DFT results

formula, system, functional, remark, log10 of the uptake rate on Ru(0001) over that on SiO2 (150 °C), log10 of the uptake rate on Ru(0001) over that on SiO2 (250 °C)
bare Ru(0001) versus amorphous SiO2 with 4.1 OH per nm², "initial uptake of tetrakis(dimethylamido)titanium after the inhibitor acetic acid (100 Pa; a full layer wherever it stays), precursor at 10 Pa", transition-state theory on r2SCAN+rVV10 (no better than guessing on published processes), "this method missed its lab check on sticking probabilities; first steps on ideal surfaces, not a film's selectivity; one patch of a glass that a learned potential made; the slab has a lower form; this approach missed its lab check on selectivity; uptake on Ru(0001) is rough; uptake on SiO2 is rough", -37.6, -30.7